{"compound": "HgPbS₂", "space_group": "Cm, no. 8", "method": "PBEsol+U", "hole conductivity effective mass (directional harmonic mean) [m0]": 0.469}
{"compound": "PbMgZn₂Se₂Te₂", "space_group": "Cm, no. 8", "method": "DFT (PBEsol)", "hole conductivity effective mass (directional harmonic mean) [m0]": 0.643, "polycrystalline shear modulus in the Voigt-Reuss-Hill approximation [GPa]": 17.21, "VRH-averaged elastic modulus E [GPa]": 45.99, "Poisson's ratio (Voigt–Reuss–Hill average)": 0.337, "speed of sound (longitudinal, polycrystalline) [km/s]": 3.389}
{"compound": "RbNa₂SbSeS₃", "space_group": "Cm, no. 8", "method": "DFT (r2SCAN)", "hole conductivity effective mass (directional harmonic mean) [m0]": 1.796}
{"compound": "LiTeO₃F", "space_group": "C2/m, no. 12", "method": "DFT (r2SCAN)", "remark": "doubtful", "hole conductivity effective mass (directional harmonic mean) [m0]": 4.380}
{"compound": "AgGaGeSeS₃", "space_group": "P1, no. 1", "method": "DFT-LDA", "remark": "doubtful", "hole conductivity effective mass (directional harmonic mean) [m0]": 1.591}
{"compound": "AgAlSiS₄", "space_group": "I4̄, no. 82", "method": "DFT (r2SCAN)", "hole conductivity effective mass (directional harmonic mean) [m0]": 1.500}
{"compound": "MgCdZn2Se4", "space_group": "Amm2", "method": "DFT (r2SCAN)", "hole conductivity effective mass (directional harmonic mean) [m0]": 0.341}
{"compound": "InGeTe₃", "space_group": "R3̄, no. 148", "method": "r²SCAN+rVV10", "remark": "doubtful", "hole conductivity effective mass (directional harmonic mean) [m0]": 0.541}
{"compound": "Na₂BiH", "space_group": "I4mm, no. 107", "method": "DFT-LDA", "hole conductivity effective mass (directional harmonic mean) [m0]": 0.144}
{"compound": "CdBe₄S₂Se₃", "space_group": "R3m, no. 160", "method": "DFT (r2SCAN)", "hole conductivity effective mass (directional harmonic mean) [m0]": 0.667}
{"compound": "ordered RbNa₀.₅Li₀.₅ZnSe₂", "space_group": "C222, no. 21", "method": "DFT (r2SCAN)", "remark": "doubtful", "hole conductivity effective mass (directional harmonic mean) [m0]": 1.197}
{"compound": "Cs₂K₂ZnAs₂", "space_group": "R3̄m, no. 166", "method": "DFT (PBEsol)", "hole conductivity effective mass (directional harmonic mean) [m0]": 1.563, "polycrystalline shear modulus in the Voigt-Reuss-Hill approximation [GPa]": 7.25, "VRH-averaged elastic modulus E [GPa]": 18.52, "C11 [GPa]": 24.65, "C12 [GPa]": 10.29}
{"compound": "MgWS₄", "space_group": "C2/c, no. 15", "method": "DFT (r2SCAN)", "remark": "doubtful", "hole conductivity effective mass (directional harmonic mean) [m0]": 0.445}
{"compound": "ordered CuInS₀.₅Te₀.₅Se", "space_group": "C2, no. 5", "method": "DFT (r2SCAN)", "remark": "doubtful: the gap is so narrow that the bands may be inverted", "hole conductivity effective mass (directional harmonic mean) [m0]": 0.356}
{"compound": "ordered Zn₀.₅Cd₀.₂₅Hg₀.₂₅S₀.₇₅Se₀.₂₅", "space_group": "Amm2, no. 38", "method": "DFT (PBEsol)", "hole conductivity effective mass (directional harmonic mean) [m0]": 0.202, "polycrystalline shear modulus in the Voigt-Reuss-Hill approximation [GPa]": 22.93, "VRH-averaged elastic modulus E [GPa]": 61.63, "frequency of the highest optical mode at Γ in the computed cell [cm-1]": 299.8, "mixing energy relative to Cd₃HgS₃Se and Zn₃HgS₃Se in the Amm2 structure [meV per atom]": 8.787, "Poisson's ratio (Voigt–Reuss–Hill average)": 0.344}
{"compound": "Sc₂H₂O₂SeS", "space_group": "Pm, no. 6", "method": "DFT (r2SCAN)", "remark": "doubtful", "hole conductivity effective mass (directional harmonic mean) [m0]": 0.744}
{"compound": "ordered Rb₀.₅K₁.₅NaP", "space_group": "P3m1, no. 156", "method": "DFT (r2SCAN)", "hole conductivity effective mass (directional harmonic mean) [m0]": 1.087}
{"compound": "SnPbTi₂O₆", "space_group": "P4mm, no. 99", "method": "DFT (r2SCAN)", "hole conductivity effective mass (directional harmonic mean) [m0]": 0.582}
{"compound": "LiScPtSi", "space_group": "F-43m", "method": "LDA (VWN)", "hole conductivity effective mass (directional harmonic mean) [m0]": 0.369}
{"compound": "AgCuIn₂SeSTe₂", "space_group": "P1, no. 1", "method": "hybrid DFT (HSE06)", "hole conductivity effective mass (directional harmonic mean) [m0]": 0.228, "mixing energy relative to AgCuIn₂Se₂Te₂ and AgCuIn₂S₂Te₂ in the C2 structure [meV per atom]": -0.851}
{"compound": "RbLiWO4", "space_group": "I-4", "method": "DFT-LDA", "remark": "doubtful", "hole conductivity effective mass (directional harmonic mean) [m0]": 4.286}
{"compound": "Cs₂Rb₂BeAsP", "space_group": "R3m, no. 160", "method": "hybrid DFT (HSE06)", "hole conductivity effective mass (directional harmonic mean) [m0]": 1.401, "polycrystalline shear modulus in the Voigt-Reuss-Hill approximation [GPa]": 5.62, "VRH-averaged elastic modulus E [GPa]": 14.95, "frequency of the highest optical mode at Γ in the computed cell [cm-1]": 823.5, "mixing energy relative to Cs₂Rb₂BeP₂ and Cs₂Rb₂BeAs₂ in the R3̄m structure [meV per atom]": 0.317, "Poisson's ratio (Voigt–Reuss–Hill average)": 0.330}
{"compound": "SrMgNBr", "space_group": "R3̄m, no. 166", "method": "DFT (PBEsol)", "hole conductivity effective mass (directional harmonic mean) [m0]": 0.829, "polycrystalline shear modulus in the Voigt-Reuss-Hill approximation [GPa]": 32.52, "VRH-averaged elastic modulus E [GPa]": 82.92, "C11 [GPa]": 114.9, "C12 [GPa]": 43.07}
{"compound": "FrK₃I₄", "space_group": "Cmmm, no. 65", "method": "DFT (r2SCAN)", "hole conductivity effective mass (directional harmonic mean) [m0]": 1.230}